[an optimally tuned hybrid with spin-orbit coupling] ZnIn2SiAs4 [I-4]: theoretical E_gap = 0.97 eV
[DFT-HSE06] rhombohedral HgIn2Se3S [R-3m]: theoretical E_gap = 0.57 eV
[DFT-r2SCAN] triclinic V48Ga15BC15N [P1]: theoretical E_gap = 0.00 eV
[r²SCAN+U] MnAlO3 [P-1]: theoretical E_gap = 1.81 eV
[GW (G0W0 from r²SCAN)] hexagonal LiBC [P6_3/mmc]: theoretical E_gap = 1.71 eV
[DFT-r2SCAN] monoclinic K6Hf12N17 [P2/m]: theoretical E_gap = 0.00 eV
[DFT-r2SCAN] NaGdPd14S16 [C2]: theoretical E_gap = 0.00 eV
[DFT-HSE06] monoclinic KMn15Se15I [Cm]: theoretical E_gap = 2.89 eV